Calculated properties

Task: estimate the r2SCAN result for the SrAgAs(10-12) surface (P63/mmc) (AgAs-terminated, with 2 Sr beneath, from the bulk band edges).
Answer: IP 3.1 eV